Computed values

compound; functional; calculated VBM–CBM gap [eV]; expt.
orthorhombic zinc monoantimonide; HSE06; 0.62; band gap 0.5 eV (298 K)